Within r2SCAN on r2SCAN+rVV10 geometries, reacted SiMeCl3 (split into CH3Si (on Al and Ru) and 3 × Cl (on Al and Ru)) on bare RuAl(110) (coverage 1.00 per nm²) (remark: other products may be lower) is found to have a work function of the adsorbate-covered surface of 4.35 eV.
C2H2(a) → 2 CH(a) over Ru(10-15) was studied in RPBE//rev-vdW-DF2 (remark: not checked against measurements), where its reaction energy with each species adsorbed separately equals -0.34 eV.